KAgReBr5Cl in P1 / DFT-r2SCAN (remark: doubtful) / hole effective mass m_h* harmonically averaged over directions 3.001 m_0
Na2Li2ZrSO3 in Cm / DFT-PBEsol (remark: doubtful) / hole effective mass m_h* harmonically averaged over directions 0.761 m_0
GaAlSb2 in I-42d / BLYP / hole effective mass m_h* harmonically averaged over directions 0.097 m_0
Cs2Rb2Cd4SbAs3 in I4mm / DFT-r2SCAN / hole effective mass m_h* harmonically averaged over directions 0.424 m_0 / Hill-averaged shear modulus G_H 12.13 GPa / Young's modulus (Voigt–Reuss–Hill average) 30.56 GPa / mixing enthalpy with respect to P4mm CsRbCd2Sb2 and P4mm CsRbCd2As2 10.34 meV per atom / Poisson's ratio ν_H in the Hill approximation 0.260 / speed of sound (longitudinal, polycrystalline) 2.660 km s⁻¹